{"compound": "InGaAl2P4", "space_group": "No. 82", "system": "Cd-for-Al substitution (Cd_Al) (site 2 of 2), 1/10 substitution", "method": "PBEsol+D3(BJ)", "remark": "doubtful: it includes the strain energy of another functional's geometry", "substitution energy [eV]": 1.94}
{"compound": "In8P5Sb3", "space_group": "Pm", "system": "Te substituting for Sb (site 1 of 3), 1 in 6", "method": "DFT-LDA", "remark": "doubtful: it includes the strain energy of another functional's geometry", "substitution energy [eV]": -0.11}
{"compound": "MgZrRhCu", "space_group": "No. 216", "system": "Sc-for-Zr substitution (Sc_Zr), 1/8 substitution", "method": "DFT (PBEsol)", "substitution energy [eV]": -0.22}
{"compound": "WTi2SiC4", "space_group": "No. 6", "system": "B-for-C substitution (B_C) (next to 1 Si, 2 Ti and 1 W), 1/16 substitution", "method": "HSE06 hybrid DFT", "substitution energy [eV]": 1.17}
{"compound": "LiZn2AlO4", "space_group": "I-42m", "system": "Pb substituting for Al, 1 in 5", "method": "MACE-MPA-0 (machine-learned potential)", "substitution energy [eV]": 6.32}
{"compound": "Sr3Ti2RuO9", "space_group": "No. 65", "system": "Nb-for-Ti substitution (Nb_Ti), 1/4 substitution", "method": "DFT (PBEsol)", "remark": "doubtful", "substitution energy [eV]": 0.61}
{"compound": "chalcopyrite AgGaSe2", "space_group": "I-42d", "system": "Br substituting for Se, 1 in 16", "method": "PET-OMAD-S (machine-learned potential)", "substitution energy [eV]": 0.38}
{"compound": "HfZrTa2Se8", "space_group": "No. 8", "system": "W-for-Ta substitution (W_Ta) (site 2 of 2), 1/4 substitution", "method": "r2SCAN-L", "remark": "doubtful: it includes the strain energy of another functional's geometry", "substitution energy [eV]": 1.61}
{"compound": "Ti2VAu", "space_group": "No. 131", "system": "W-for-Ti substitution (W_Ti), 1/16 substitution", "method": "HSE06 hybrid DFT", "remark": "doubtful: it includes the strain energy of another functional's geometry", "substitution energy [eV]": 0.89}
{"compound": "Pt2Si3", "space_group": "P63/mmc", "system": "As substituting for Si (6-fold site), 1 in 24", "method": "DFT (PBEsol)", "substitution energy [eV]": 0.61}
{"compound": "monoclinic BaBiO3", "space_group": "No. 12", "system": "W-for-Bi substitution (W_Bi) (site 2 of 2), 1/6 substitution", "method": "r2SCAN meta-GGA", "substitution energy [eV]": -5.57}
{"compound": "Cu2GeSSe2", "space_group": "No. 8", "system": "Sb-for-Ge substitution (Sb_Ge), 1/5 substitution", "method": "r2SCAN meta-GGA", "substitution energy [eV]": 0.31}
{"compound": "SrPtZn", "space_group": "No. 194", "system": "In-for-Zn substitution (In_Zn), 1/8 substitution", "method": "r2SCAN meta-GGA", "substitution energy [eV]": 0.12}
{"compound": "Hf2TiSe4Te2", "space_group": "No. 12", "system": "La-for-Hf substitution (La_Hf), 1/6 substitution", "method": "rVV10", "substitution energy [eV]": -0.20}
{"compound": "CdZnSi2P4", "space_group": "No. 82", "system": "Hg-for-Cd substitution (Hg_Cd), 1/5 substitution", "method": "GAM", "substitution energy [eV]": 0.74}
{"compound": "La5Ag2Sb", "space_group": "No. 140", "system": "Mg-for-Ag substitution (Mg_Ag), 1/8 substitution", "method": "DFT (PBEsol)", "substitution energy [eV]": 0.54}
{"compound": "Sc4Sb3Se", "space_group": "No. 65", "system": "Sn-for-Sb substitution (Sn_Sb) (site 1 of 2), 1/12 substitution", "method": "DFT-LDA", "remark": "doubtful: it includes the strain energy of another functional's geometry", "substitution energy [eV]": 0.88}
{"compound": "Y2Si2O7", "space_group": "No. 11", "system": "Lu-for-Y substitution (Lu_Y), 1/8 substitution", "method": "r2SCAN meta-GGA", "substitution energy [eV]": 0.25}
{"compound": "Ba2Au4AgSi3", "space_group": "No. 21", "system": "As-for-Si substitution (As_Si) (5-fold site), 1/9 substitution", "method": "PET-OMAD-S (machine-learned potential)", "substitution energy [eV]": -0.32}
{"compound": "Mo2PtC", "space_group": "No. 164", "system": "B-for-C substitution (B_C), 1/9 substitution", "method": "r2SCAN meta-GGA", "substitution energy [eV]": -0.13}
{"compound": "AgCu4Sn", "space_group": "No. 216", "system": "Ge-for-Sn substitution (Ge_Sn), 1/4 substitution", "method": "SOGGA", "substitution energy [eV]": 0.71}
{"compound": "AgSe2NbO7", "space_group": "No. 63", "system": "Bi-for-Se substitution (Bi_Se), 1/8 substitution", "method": "r2SCAN+D3(BJ)", "substitution energy [eV]": -0.84}
{"compound": "Mg3Zn5S5Se3", "space_group": "Pm", "system": "Cl substituting for Se (site 3 of 3), 1 in 6", "method": "DFT (PBEsol)", "substitution energy [eV]": 1.13}
{"compound": "Ga3NAs2", "space_group": "C2221", "system": "In substituting for Ga (next to 2 N), 1 in 12", "method": "r2SCAN+rVV10+SOC", "substitution energy [eV]": 0.41}